Simulation summary

GGA-PBEsol predicts that Sc-site Nb in Al$_3$Sc (scandium trialuminide) [Pm$\bar{3}$m] (remark: not checked against measurements) has a formation energy relative to the most stable Nb site in the extreme Al-rich limit, where a native defect has zero formation energy of 0.00 eV, a formation energy relative to the most stable Nb site in the extreme Sc-rich limit, where a native defect has zero formation energy of 0.56 eV and a ΔE$_f$ relative to the most stable Nb site (midpoint chemical potentials) of 0.00 eV.